Relaxed structures from a DFT study of CF2 adsorbed on Si(111), with one F on each top Si atom

They can include metastable forms and reference structures, such as a clean host or a free molecule. Learned potentials proposed many of the starting structures, and made any amorphous part.

A slab (CF11H9Si54), relaxed in r2SCAN+rVV10 with the first 27 atoms held:
75
Lattice="11.531 0 0 -5.7655 9.9862 0 0 0 27" pbc="T T F"
H 1.922 1.11 5
H 5.766 1.11 5
H 9.609 1.11 5
H 0 4.438 5
H 3.844 4.438 5
H 7.687 4.438 5
H -1.922 7.767 5
H 1.922 7.767 5
H 5.766 7.767 5
Si 1.922 1.11 6.495
Si 5.766 1.11 6.495
Si 9.609 1.11 6.495
Si 0 4.438 6.495
Si 3.844 4.438 6.495
Si 7.687 4.438 6.495
Si -1.922 7.767 6.495
Si 1.922 7.767 6.495
Si 5.766 7.767 6.495
Si 0 0 7.28
Si 3.844 0 7.28
Si 7.687 0 7.28
Si -1.922 3.329 7.28
Si 1.922 3.329 7.28
Si 5.766 3.329 7.28
Si -3.844 6.657 7.28
Si 0 6.657 7.28
Si 3.844 6.657 7.28
Si 7.685 0.002 9.607
Si -1.918 3.334 9.629
Si 1.923 3.328 9.629
Si 5.763 3.337 9.631
Si 3.85 6.649 9.63
Si -3.844 6.657 9.64
Si -0.002 6.651 9.629
Si -5.755 9.984 9.63
Si -1.931 9.984 9.631
Si 0.002 2.218 10.415
Si 3.844 2.218 10.416
Si 7.688 2.216 10.383
Si -1.923 5.549 10.438
Si 1.924 5.547 10.415
Si 0.003 8.878 10.382
Si 3.839 8.879 10.371
Si 5.771 5.549 10.452
Si -3.842 8.87 10.454
Si 7.686 2.211 12.723
Si 0.006 8.881 12.72
Si 3.826 8.886 12.705
Si 0.001 2.216 12.77
Si 3.845 2.217 12.772
Si -1.924 5.548 12.805
Si 1.924 5.548 12.771
Si 5.777 5.551 12.828
Si -3.842 8.862 12.832
Si 1.923 1.111 13.541
Si 5.774 1.103 13.503
Si 9.601 1.104 13.499
Si 0.006 4.434 13.534
Si 3.842 4.435 13.54
Si 7.701 4.399 13.544
Si -1.88 7.773 13.544
Si 1.921 7.776 13.498
Si 5.716 7.793 13.528
F 1.922 1.134 15.145
F 5.793 1.091 15.106
F 9.584 1.08 15.102
F 7.742 4.175 15.132
F 0.018 4.426 15.138
F 3.823 4.425 15.144
F 1.933 7.803 15.101
F -1.654 7.85 15.13
F 5.463 7.933 15.12
C 7.435 6.822 16.088
F 6.732 6.043 16.85
F -3.794 7.848 16.823

A slab (CF11H9Si54), relaxed in r2SCAN+rVV10 with the first 27 atoms held:
75
Lattice="11.531 0 0 -5.7655 9.9862 0 0 0 27" pbc="T T F"
H 1.922 1.11 5
H 5.766 1.11 5
H 9.609 1.11 5
H 0 4.438 5
H 3.844 4.438 5
H 7.687 4.438 5
H -1.922 7.767 5
H 1.922 7.767 5
H 5.766 7.767 5
Si 1.922 1.11 6.495
Si 5.766 1.11 6.495
Si 9.609 1.11 6.495
Si 0 4.438 6.495
Si 3.844 4.438 6.495
Si 7.687 4.438 6.495
Si -1.922 7.767 6.495
Si 1.922 7.767 6.495
Si 5.766 7.767 6.495
Si 0 0 7.28
Si 3.844 0 7.28
Si 7.687 0 7.28
Si -1.922 3.329 7.28
Si 1.922 3.329 7.28
Si 5.766 3.329 7.28
Si -3.844 6.657 7.28
Si 0 6.657 7.28
Si 3.844 6.657 7.28
Si 0 0.001 9.626
Si -1.92 3.328 9.626
Si 1.92 3.327 9.625
Si 5.767 3.347 9.637
Si 3.861 6.648 9.637
Si 7.671 6.648 9.637
Si 0 6.662 9.622
Si -1.918 9.983 9.622
Si 1.921 9.985 9.624
Si 0 2.218 10.416
Si 3.848 2.217 10.393
Si 7.686 2.219 10.401
Si -1.922 5.551 10.397
Si 1.923 5.551 10.394
Si -3.84 8.874 10.396
Si 0.003 8.877 10.418
Si 3.843 8.873 10.401
Si 5.766 5.547 10.51
Si 3.843 2.208 12.739
Si -1.918 5.552 12.744
Si 1.912 5.552 12.74
Si -3.838 8.876 12.743
Si 3.843 8.878 12.75
Si 0 2.218 12.773
Si 7.689 2.217 12.75
Si 0.002 8.877 12.778
Si 5.763 5.545 12.922
Si 1.927 1.103 13.514
Si 5.767 1.117 13.516
Si 9.605 1.105 13.518
Si -0.002 4.444 13.514
Si 3.794 4.408 13.53
Si -1.925 7.764 13.516
Si 1.93 7.763 13.517
Si 5.77 7.813 13.55
Si 7.731 4.417 13.55
F 1.948 1.097 15.117
F 5.76 1.147 15.121
F 9.591 1.097 15.121
F 3.581 4.282 15.126
F 7.933 4.317 15.138
F 0.004 4.464 15.117
F 1.953 7.742 15.121
F -1.946 7.752 15.12
F 5.787 8.041 15.137
C 5.541 5.421 16.275
F 5.828 4.394 17.012
F 4.791 6.182 17.011

A slab (CF11H9Si54), relaxed in r2SCAN+rVV10 with the first 27 atoms held:
75
Lattice="11.531 0 0 -5.7655 9.9862 0 0 0 27" pbc="T T F"
H 1.922 1.11 5
H 5.766 1.11 5
H 9.609 1.11 5
H 0 4.438 5
H 3.844 4.438 5
H 7.687 4.438 5
H -1.922 7.767 5
H 1.922 7.767 5
H 5.766 7.767 5
Si 1.922 1.11 6.495
Si 5.766 1.11 6.495
Si 9.609 1.11 6.495
Si 0 4.438 6.495
Si 3.844 4.438 6.495
Si 7.687 4.438 6.495
Si -1.922 7.767 6.495
Si 1.922 7.767 6.495
Si 5.766 7.767 6.495
Si 0 0 7.28
Si 3.844 0 7.28
Si 7.687 0 7.28
Si -1.922 3.329 7.28
Si 1.922 3.329 7.28
Si 5.766 3.329 7.28
Si -3.844 6.657 7.28
Si 0 6.657 7.28
Si 3.844 6.657 7.28
Si 0.001 0.004 9.622
Si -1.919 3.327 9.624
Si 1.919 3.325 9.622
Si 5.766 3.329 9.626
Si -3.844 6.656 9.626
Si 0 6.675 9.637
Si 3.847 6.655 9.625
Si -1.904 9.976 9.637
Si 1.906 9.977 9.637
Si 0 2.219 10.418
Si 3.843 2.216 10.398
Si 7.69 2.216 10.401
Si -1.918 5.547 10.4
Si 1.92 5.545 10.395
Si 5.767 5.546 10.416
Si -3.841 8.879 10.397
Si 3.845 8.879 10.393
Si 0.002 8.875 10.509
Si 3.84 2.218 12.745
Si 7.69 2.219 12.749
Si -1.922 5.545 12.749
Si 1.925 5.536 12.741
Si -3.846 8.88 12.743
Si 3.855 8.88 12.739
Si -0.001 2.22 12.778
Si 5.768 5.546 12.774
Si 0.005 8.872 12.921
Si 1.927 1.106 13.516
Si 9.604 1.105 13.516
Si 5.764 1.153 13.55
Si 0.001 4.446 13.516
Si 3.842 4.431 13.515
Si 7.695 4.433 13.518
Si -1.963 7.745 13.549
Si 1.975 7.737 13.53
Si 5.77 7.772 13.513
F 1.948 1.094 15.12
F 9.581 1.083 15.12
F 5.754 1.377 15.138
F 3.823 4.425 15.118
F 7.71 4.425 15.121
F 0.008 4.476 15.121
F -2.168 7.641 15.137
F 2.19 7.619 15.126
F 5.765 7.793 15.117
C 0.218 8.734 16.275
F -0.051 7.694 17.002
F 0.954 9.5 17.019
